formula	symmetry	case	experiment	functional	remark	result
sublimation of Al2(NiPr2)2H4	-	molecular crystal, sp. gr. C2/c, Z(primitive) = 2	-	rev-vdW-DF2	this method missed its lab check on differences between like compounds	change in zero-point energy on sublimation -2.3 kJ/mol
decomposition of adsorbed MoOI4 to adsorbed MoOI3 and adsorbed I on the silicon-terminated (10-11) face of hexagonal MoSi2	-	-	-	harmonic transition-state theory on rev-vdW-DF2	this method missed its lab check on barriers; the surface itself rearranges; the saddle has no imaginary mode on a rigid slab; the saddle is mainly another motion than the bond's breaking; further bonds break past the saddle	log10 of the backward rate constant in s⁻¹ (300 °C, per site at unit coverages) 1.5
gaseous Ir(hfac)	-	name: (hexafluoroacetylacetonato)iridium	-	ωB97M-V//ωB97X-D3(BJ)	-	Ir 5d share of the orbital emptied by vertical ionization 77 %; Ir 6s share of the orbital emptied by vertical ionization 20 %; root-mean-square radius of the orbital emptied by vertical ionization 1.2 Å
gaseous Ta(NEt2)	-	name: (diethylamido)tantalum	-	PBE0-D3(BJ)//ωB97X-D3(BJ)	not checked against measurements	vertical electron affinity 0.21 eV; adiabatic electron affinity 0.28 eV; anion vertical detachment energy 0.36 eV
Co on the Al site at the coincidence interface between Al3Sc(111) and O-terminated α-quartz SiO2(0001)	-	Γ = 1/0.87 atoms/nm², 3:4 interface supercell, twisted by 30°, SiO2 lattice strained 1.7% and 1.7%	-	RPBE	not checked against measurements; an idealized interface, with no sites tried inside the SiO2; the partner has distorted; a lower structure may exist; the solute relaxes over 1 Å off that site	segregation energy from a substitutional site in bulk Al3Sc (negative if bound) (most stable site) -1.15 eV
dissociation of aqueous [GeF3(OH)(H2O)2] into [GeF3(OH)2]⁻, H⁺ and H2O	-	-	-	ωB97M-V/SMD//B3LYP-D4 with 12 explicit outer waters	this method missed its lab check; the method's mean absolute error on like measurements is 1.6 log units	pKa at 25 °C 4.4; standard Gibbs energy of reaction at 25 °C 25.0 kJ/mol
Sc3NiSi3	C2/m	r2SCAN-optimized geometry with lattice parameters b < a < c	-	PBEsol + Boltzmann transport with a constant mean free path	the same calculation in r2SCAN missed its lab check	apparent carrier density from the size of the mean Hall coefficient at 295 K 1.70 ×10²² cm⁻³; Hall mobility at 295 K per nm of mean free path 1.52 cm²/(V s)
a-In–Ga–Zn–O with cation ratio In:Ga:Zn = 1:1:2	-	O atom (bonded to 2 In and 1 Ga; 2.47 Å from the defect) at an O vacancy (charge 0; the missing O was bonded to 1 In and 2 Ga; nearest metals Ga at 1.5 Å, Ga at 1.6 Å, In at 2.3 Å, Zn at 3.1 Å and Ga at 3.4 Å)	-	r2SCAN meta-GGA	not checked against measurements; a learned potential made the glass; with the core hole its sign may differ	initial-state O 1s binding-energy shift (relative to its element's mean in the defect-free film) -0.20 eV; initial-state O 1s binding-energy shift (relative to the same atom without the defect) 0.19 eV
gas-phase reaction BiH2(nPr) → BiH + C3H8	-	-	-	transition-state theory on r2SCAN-D4//PBE0-D3(BJ)	not checked against measurements; the products need a change of spin	log10 of the high-pressure rate constant in s⁻¹ (200 °C) -2.2; log10 of the high-pressure rate constant in s⁻¹ (300 °C) 0.5; log10 of the high-pressure rate constant in s⁻¹ (400 °C) 2.5
Pt	Fm-3m	(111) surface, unreconstructed	Pt (Fm-3m): mean surface energy 2.28 J/m² (polycrystal)	LDA on rescaled PBEsol geometries	not checked against measurements	surface energy 2.0 J/m²
the reaction CH3NH2* → CH3NH* + H* on Co(0001)	-	-	-	RPBE//rev-vdW-DF2	not checked against measurements	reaction energy (each species adsorbed separately) 0.18 eV
β-gallia	C2/m	Bi(Ga) center, lowest formation energy configuration for each q	-	DD-r2SCAN	not checked against measurements	lowest principal value of the elastic dipole (positive if it expands the crystal) (charge +2, Fermi level at the valence band top) 10.2 eV; middle principal value of the elastic dipole (positive if it expands the crystal) (charge +2, Fermi level at the valence band top) 14.0 eV; highest principal value of the elastic dipole (positive if it expands the crystal) (charge +2, Fermi level at the valence band top) 14.6 eV